Simulation summary

## LiAg2PSe4 (space group I-42m)
PBEsol results
strong optical absorption onset E_onset at 10 μm⁻¹: 1.633 eV
reflectance at 589 nm: 26.22 %
refractive index at 589 nm: 2.886
589 nm extinction coefficient: 0.738
refractive index at 193 nm: 2.100
193 nm extinction coefficient: 1.501

## Pd3Se2 (palladium selenide) (space group R3), Se-site Br, 1/14 substitution
r2SCAN+SOC results
DOS within ~0.4 eV of EF: 0.404 states/eV per atom

## MnPdP (space group P4/nmm), (100) surface, 5.4 Å film
HSE06 results
DOS within ~0.2 eV of EF: 0.282 states/eV per atom
spin polarization near the Fermi level: 76.64 %
largest atomic spin magnetic moment: 4.215 Bohr magnetons

## Nb-W-Co-Al compound Nb2WCo8Al (space group R3m)
r²SCAN results
DOS within ~0.4 eV of EF: 1.298 states/eV per atom

## NiBi2PtO6 (space group R3), neutral H interstitial, 30-atom cell
BEEF-vdW results
total spin moment ms of the cell: 5.001 Bohr magnetons
largest atomic spin magnetic moment: 1.497 Bohr magnetons

## ZnGeO3 (space group Pnma), (001) surface, 10.0 Å film
HSE06 results
EA: 4.92 eV

## Ti3NbN (titanium niobium nitride) (space group Pm-3m), neutral missing N atom, cell size N_atoms = 35
PBEsol results
DOS within ~0.4 eV of EF: 0.799 states/eV per atom

## Cr4SnS8 (chromium tin sulfide) (space group F-43m), (001) slab, film thickness 5.0 Å
HSE06 results
magnetization M: 0.92 Bohr magnetons per atom

## BaHfP2 (barium hafnium phosphide) (space group R-3m), (11-20) slab, film thickness 7.8 Å
HSE06 results
computed min. direct gap: 0.880 eV

## β′-Mg9Si5, Mg-site Ag (4-fold site), 1/18 substitution
optPBE-vdW results
remark: doubtful: it includes the strain energy of another functional's geometry
energy of substitution: 0.47 eV

## NaLaSe2 (sodium lanthanum selenide) (space group R-3m), (11-20) slab, film thickness 13.0 Å
PBEsol results
computed min. direct gap: 1.886 eV

## ordered Be3Cd0.5Hg0.5S4 (space group F-43m)
HSE06 results
E_f: -0.89 eV atom⁻¹

## Pd4PtNiGe3 (space group P1), neutral Ge vacancy (site 1 of 3), 27-atom cell, from the pure elements
HSE06 results
remark: doubtful: it includes the strain energy of another functional's geometry
energy of formation: 2.81 eV

## Hf-Co-Ga compound Hf3Co2Ga4 (space group P3), neutral antisite Ga on the Hf sublattice, 27-site supercell, all Δμ = 0 relative to the elemental phases
MS0 results
remark: doubtful: it includes the strain energy of another functional's geometry
energy of formation: 1.89 eV

## SrCaPt6Ga4 (space group P6/mmm)
r²SCAN results
bulk modulus: 146 GPa

## ordered Zn0.5Cd0.5SnSCl2 (space group C2/m)
MS-B86bl results
orientationally averaged effective hole mass (harmonic average): 1.515 m0